Computed values

gas-phase reaction [ScF3]2 → 2 ScF3 by a collision-limit estimate on PBE0-D3(BJ) (remark: not checked against measurements) -> upper limit of log10 k∞ (k∞ in s⁻¹) at 200 °C -7.2, upper limit of log10 k∞ (k∞ in s⁻¹) at 300 °C -2.7, upper limit of log10 k∞ (k∞ in s⁻¹) at 400 °C 0.4
amorphous SiO2 with 4.1 OH per nm², reaction O-H* + SiH3(NiPr2) → O-SiH3* + HNiPr2 (first ligand exchange), 1.45 nm² cell by r2SCAN+rVV10 (remark: not checked against measurements; one patch of a glass that a learned potential made; the reference surface relaxed to a lower form) -> precursor-state adsorption energy before reaction (negative = bound) -1.10 eV, reaction energy after desorption of the gaseous product, relative to the separated reactants -0.71 eV, E$_{rxn}$ at the most stable site found (separated products vs. separated reactants) -0.82 eV, ΔE$_{rxn}$ from the separated reactants to the adsorbed products, prior to desorption -1.21 eV, desorption energy of the gas-phase product 0.51 eV
180° ferroelectric domain wall parallel to (010) in the polar orthorhombic (Pca2_1) phase of HfO$_2$, with the tetragonal pattern reversed and the polar layers shifted by half a cell, at -1% biaxial strain across the polar axis by r2SCAN+rVV10 -> average hafnium bond length within a domain 2.134 Å, l$_{av}$(Hf), domain wall 2.135 Å, mean bond length of Hf at the moving wall's transition state 2.176 Å
isolated neutral In–Hg atom pair, for the lowest-energy unrestricted determinant found by scalar-relativistic r2SCAN -> net number of unpaired electrons at 2.8 Å 1